First-principles data

1. K₂NaV₆O₁₃ in C2/m: PBE+U ΔE_f -2.4 eV per atom
2. Al4AsSb3 in R3m: SevenNet-0 (machine-learned potential) elastic tensor component C44 17.62 GPa
3. Rb₅CuSe₃ in P6̄2m, (112̄0) in-plane biaxial strain of +1%: r²SCAN strain energy 0.423 meV atom⁻¹, mean in-plane stress σ_∥ (positive = tensile) 0.167 GPa
4. Ta₃SnS₆ in P6₃/mcm, (112̄0) in-plane biaxial strain of -2%: SevenNet-0 (machine-learned potential) V/N 21 Å3/atom
5. HfZr₂TiN₄ in Cccm: LDA (remark: doubtful: it includes the strain energy of another functional's geometry) total-energy difference E − E(ordered I4/mmm) -12.11 meV atom⁻¹
6. Li₂SrGa₂ in I4/mmm, (001) in-plane biaxial strain of +2%: PET-OMat-S (machine-learned potential) (remark: without LO-TO splitting) ω_max(Γ) 318 cm⁻¹
7. Zr₅C₂P₃ in R3̄m: PBEsol theoretical band-gap energy 0.0 eV
8. La₈Te in P6̄2m, (112̄0) in-plane biaxial strain of +4.5%: PBEsol relative change in the (112̄0) interplanar spacing -3.886 %